| Compound | System | Method | Remark | Electric quadrupole coupling constant C_Q of the O-17 nucleus [MHz] |
|---|---|---|---|---|
| amorphous InGaZnO4 (cooled at 270 K/ps) | O atom (bonded to 2 Ga and 1 Zn at 1.83 to 1.92 Å), defect-free, quenched sample 3 | r2SCAN with semicore states | such values missed their lab check; a learned potential made the glass | 5.61 |